Computed values

| Crystal | Space group | System | Functional | Remark | Result | measured |
|---|---|---|---|---|---|---|
| Mo2IrRh | Cmmm | - | r2SCAN meta-GGA | - | near-Fermi-level density of states (DOS, window half-width ≈ 0.2 eV) 0.509 states/eV per atom; mean carrier speed at the Fermi energy 6.610 10⁵ m/s; Drude plasma energy ħω_p averaged over directions 7.354 eV; bulk resistivity × MFP, directional mean 7.740 10⁻¹⁶ Ω m² | - |
| Ag2AuIn | P4/mmm | on the lattice of Pd2AuIn | DFT-LDA | - | near-Fermi-level density of states (DOS, window half-width ≈ 0.2 eV) 0.263 states/eV per atom; mean carrier speed at the Fermi energy 12.15 10⁵ m/s | - |
| V₄Ga₂CN | P3̄m1 | - | GGA-PBEsol | doubtful: the average over energy may be far from the value at the Fermi level itself, and can even change the other way | near-Fermi-level density of states (DOS, window half-width ≈ 0.2 eV) 0.625 states/eV per atom | - |
| Mg₃AgCu₂ | P4/mmm | - | r2SCAN+SOC | - | near-Fermi-level density of states (DOS, window half-width ≈ 0.2 eV) 0.293 states/eV per atom | - |
| B2 CoFe | - | ε_biax = +2.4% in the (110) plane | rev-vdW-DF2 | - | near-Fermi-level density of states (DOS, window half-width ≈ 0.2 eV) 0.857 states/eV per atom; mean carrier speed at the Fermi energy 3.461 10⁵ m/s; spin polarization near the Fermi level -63.06 %; largest single-site spin moment (m_max) 2.744 Bohr magnetons; strain energy per atom 14.43 meV per atom; average in-plane normal stress (+ tensile, − compressive) 8.282 GPa | unstrained CoFe (Pm-3m): ordered moment = 2.8 μB (for Fe, ordered alloy, approximate, neutron diffraction and magnetization) |
| YMoGe | P4/nmm | at the lattice parameters of YTaGe | HISS | - | near-Fermi-level density of states (DOS, window half-width ≈ 0.2 eV) 0.414 states/eV per atom; spin polarization near the Fermi level -47.13 %; largest single-site spin moment (m_max) 0.227 Bohr magnetons | - |
| Hf₂InC | R3m | - | DFT-LDA | - | near-Fermi-level density of states (DOS, window half-width ≈ 0.2 eV) 0.253 states/eV per atom; mean carrier speed at the Fermi energy 6.082 10⁵ m/s; Drude plasma energy ħω_p averaged over directions 3.971 eV; free-carrier plasma energy in the ab plane 4.738 eV; c-axis Drude plasma frequency 1.553 eV; bulk resistivity × MFP, directional mean 21.57 10⁻¹⁶ Ω m² | - |
| Nb2MoPt | P4/mmm | on the lattice of Nb2MoCu | GGA-PBEsol | - | near-Fermi-level density of states (DOS, window half-width ≈ 0.2 eV) 0.887 states/eV per atom; mean carrier speed at the Fermi energy 3.974 10⁵ m/s; Drude plasma energy ħω_p averaged over directions 5.808 eV; free-carrier plasma energy in the ab plane 5.417 eV; c-axis Drude plasma frequency 6.520 eV; bulk resistivity × MFP, directional mean 7.087 10⁻¹⁶ Ω m² | - |
| RaCd₂Sb₂ | P3̄m1 | - | GGA-PBEsol | - | near-Fermi-level density of states (DOS, window half-width ≈ 0.2 eV) 0.046 states/eV per atom | - |
| L21 TiCo₂Ge | - | ε_biax = +2% in the (110) plane | SCAN | - | near-Fermi-level density of states (DOS, window half-width ≈ 0.2 eV) 0.204 states/eV per atom; mean carrier speed at the Fermi energy 4.448 10⁵ m/s; spin polarization near the Fermi level 99.88 %; largest single-site spin moment (m_max) 1.210 Bohr magnetons | - |
| TaCu₃ | Pm3̄m | at the lattice parameters of VCu₃ | HSE06 hybrid DFT | - | near-Fermi-level density of states (DOS, window half-width ≈ 0.2 eV) 0.893 states/eV per atom; mean carrier speed at the Fermi energy 3.010 10⁵ m/s | - |
| LiBiH₆ | P312 | - | MS2 | - | near-Fermi-level density of states (DOS, window half-width ≈ 0.2 eV) 0.112 states/eV per atom | - |
| Hf₃PbC | Cmcm | - | r2SCAN meta-GGA | - | near-Fermi-level density of states (DOS, window half-width ≈ 0.2 eV) 0.415 states/eV per atom | - |
| AlB2-type CaSi₂ | P6/mmm | - | HISS | - | near-Fermi-level density of states (DOS, window half-width ≈ 0.2 eV) 0.423 states/eV per atom; mean carrier speed at the Fermi energy 7.892 10⁵ m/s | - |
| 2H-TaS₂ | P6₃/mmc | ε_biax = +1.5% in the (0001) plane | rVV10 | - | near-Fermi-level density of states (DOS, window half-width ≈ 0.2 eV) 0.880 states/eV per atom; strain energy per atom 6.780 meV per atom; average in-plane normal stress (+ tensile, − compressive) 3.543 GPa | - |
| TiMoPtAl₅ | Pmm2 | - | r2SCAN+rVV10 | - | near-Fermi-level density of states (DOS, window half-width ≈ 0.2 eV) 0.518 states/eV per atom | - |